First-principles data

Ti12Zr6O [R-3m], neutral H in an interstitial position, 38 atoms per supercell, pure elements as reference
functional: r²SCAN
energy of formation: -0.54 eV

InZnCsCl6 [P312], neutral F in an interstitial position, 27 atoms per supercell, pure elements as reference
functional: LDA
remark: doubtful: it includes the strain energy of another functional's geometry
energy of formation: -1.21 eV

Al7Cr [Fm-3m], neutral N in an interstitial position, 32-site supercell, μ_Al at the Al-rich limit
functional: MS1
remark: doubtful: it includes the strain energy of another functional's geometry
energy of formation: -0.48 eV

Rb2PdPtO4 [Pm], neutral O vacancy (site 1 of 2), 32-atom cell, from the pure elements
functional: r²SCAN
energy of formation: 2.81 eV

Cs2GeI4 [I4/mmm], neutral missing I atom (next to 1 Ge), 35 atoms per supercell, pure elements as reference
functional: MS0
remark: doubtful: it includes the strain energy of another functional's geometry
energy of formation: 2.13 eV

InGa6P5As2 [R3m], neutral P vacancy (site 1 of 5), 42-atom cell, from the pure elements
functional: r2SCAN+D3(BJ)
energy of formation: 3.97 eV

InZnSc [P63mc], neutral missing Sc atom, 36 atoms per supercell, pure elements as reference
functional: r²SCAN
energy of formation: 2.70 eV

AlScY6N8 [P2/m], neutral missing Y atom (site 3 of 4), 32 atoms per supercell, pure elements as reference
functional: PET-MAD-S 1.6 (machine-learned potential)
energy of formation: 8.10 eV

GaCsH4 [Pnma], neutral missing Ga atom, 48 atoms per supercell, pure elements as reference
functional: LDA
remark: doubtful
energy of formation: 1.88 eV

Bi2RuCaO8 [P2/m], neutral antisite Ca on the Bi sublattice, 24 atoms per supercell, pure elements as reference
functional: r²SCAN
energy of formation: -3.41 eV

Pb2CdSSe2 [I4mm], neutral S-on-Cd antisite, 30-atom cell, from the pure elements
functional: HSE06
remark: doubtful: it includes the strain energy of another functional's geometry
energy of formation: 3.21 eV

ZrLi2Na2O4 [C2/m], neutral missing Li atom, 27 atoms per supercell, pure elements as reference
functional: SCAN+rVV10
remark: doubtful: it includes the strain energy of another functional's geometry
energy of formation: 4.75 eV

TiTe [P4/nmm], neutral Ti vacancy, 32-atom cell, Te-rich
functional: r2SCAN+D3(BJ)-ATM
energy of formation: -0.49 eV

MgZn5O6 [P2], neutral Zn vacancy (site 3 of 3), 24-atom cell, from the pure elements
functional: r²SCAN
energy of formation: 6.02 eV

ZnPt5As [P4/mmm], neutral B in an interstitial position, 28 atoms per supercell, pure elements as reference
functional: SevenNet-l3i5 (machine-learned potential)
energy of formation: -0.01 eV

Au3Ba2Ge [Pmm2], neutral missing Ba atom (next to 8 Au and 4 Ge), 24 atoms per supercell, pure elements as reference
functional: r2SCAN+D3(BJ)
energy of formation: 3.42 eV

In5Hf4Sc [P4/mmm], neutral missing Sc atom, 40 atoms per supercell, pure elements as reference
functional: PBEsol
energy of formation: 1.27 eV

In3Ru2Sc3 [P31m], neutral In self-interstitial, 24 atoms per supercell, pure elements as reference
functional: HSE06
remark: doubtful: it includes the strain energy of another functional's geometry
energy of formation: 1.70 eV

Rh9IrTi2 [P4/mmm], neutral missing Ir atom, 48 atoms per supercell, pure elements as reference
functional: PET-OMat-S (machine-learned potential)
energy of formation: 1.28 eV

AlNi4Ca2Si3 [P-4m2], neutral H in an interstitial position, 30 atoms per supercell, pure elements as reference
functional: SevenNet-0 (machine-learned potential)
energy of formation: -0.15 eV

Rh6BSn4 [P63/mmc], neutral missing Rh atom, 44 atoms per supercell, pure elements as reference
functional: r2SCAN+SOC
remark: doubtful: it includes the strain energy of another functional's geometry
energy of formation: 1.38 eV

MoNbS2Se2 [P-1], neutral antisite Se on the S sublattice (next to 2 Mo and 1 Nb), 24 atoms per supercell, pure elements as reference
functional: HSE06
remark: doubtful: it includes the strain energy of another functional's geometry
energy of formation: 0.25 eV

TiTa5W6 [C2/m], neutral W vacancy (next to 6 Ta and 2 Ti), 24-atom cell, from the pure elements
functional: PBEsol
energy of formation: 3.17 eV

MnHfAs2O8 [I-4m2], neutral O vacancy (2-fold site), 36-atom cell, from the pure elements
functional: PBEsol
remark: not the ground state
energy of formation: 2.29 eV